Crystal; Method; Remark; Al_Cu–V_Cu pair migration barrier along [1-10] [eV]; Al_Cu–V_Cu pair migration barrier along [11-6] [eV]; Diffusion barrier of the Al interstitial or interstitialcy along [1-10] [eV]; Diffusion barrier of the Al interstitial or interstitialcy along [11-6] [eV]
Al diffusion along the Σ19 (331)[1-10] symmetric tilt grain boundary in fcc Cu; r²SCAN; this method missed its lab check; 0.52; 0.57; 0.56; 0.71